Computed values

tetragonal SrScB4C4 (P4/m), uniaxially strained by -2% along [110] by PBEsol => atomic volume 10.1 Å3/atom
monoclinic SnGeSe2 (P21/m), 0% unlike-species pairs, Pm ordering by vdW-DF-cx (remark: doubtful: it includes the strain energy of another functional's geometry) => total-energy difference E − E(ordered Pmc21) 7.149 meV per atom
orthorhombic Pb3NAs (Pnma) by PBE+D3 (remark: doubtful: it includes the strain energy of another functional's geometry) => E_form 0.37 eV atom⁻¹
trigonal Ga4Al2P3As3 (P3m1), uniaxially strained by +0.5% along [11-20] by r2SCAN+D3(BJ) => reciprocal of the direction-averaged inverse hole effective mass 0.274 m_e
monoclinic Ga2AlSbAs2 (Cm), +1% (001) biaxial strain by HSE06@PBE => theoretical direct gap Eg,dir 1.194 eV
BaSrHf2O6 (P4/mmm), +1.5% biaxial strain in the (001) plane by r2SCAN+rVV10 => strain energy 7.496 meV per atom, mean in-plane normal stress in the tension-positive convention 5.782 GPa
rhombohedral Cd2SiGeO6 (R-3) by PBE+rVV10L => theoretical energy band gap 1.86 eV
rhombohedral Ga5AlAs6 (R3), (0001) in-plane biaxial strain of +3.6%, no out-of-plane cell relaxation by GFN1-xTB (tight binding) => strain energy 23.85 meV per atom, mean in-plane normal stress in the tension-positive convention 4.148 GPa
trigonal InGaP2 (P3m1), [1-100]–[11-20] shear strain: +5.4% by PBEsol => strain energy 8.078 meV per atom, stress in shear 2.111 GPa
monoclinic Sc2YN3 (C2/m) by PBEsol => density of states within about 0.4 eV of the Fermi energy 0.043 states/eV per atom
monoclinic Ca2Fe2SiO7 (P21) by PBE+U => magnetization M 0.00 μB/atom
cubic potassium hexachloropalladate (K2PdCl6) (Fm-3m) by r2SCAN => theoretical energy band gap 1.37 eV